{"formula": "diamond-cubic Ge", "sg": "Fd-3m", "case": "Cu on Ge's site, at the measured lattice, charge -1, spin 1, about C3v symmetry, nucleus: Cu with 4 Ge at 2.31 to 2.35 Å, part of the defect and with the most spin", "xc": "r2SCAN on HSE06 geometries", "remark": "transition-metal guests' couplings missed their lab check; the ground state is unsure; probably depends on the cell's size; sensitive to the k-mesh; much of the isotropic part may be the PAW potential's error; rough, as it's sensitive to the k-mesh; the orbital term is left out, and may be large", "A_iso(⁶³Cu) [MHz]": -34.6}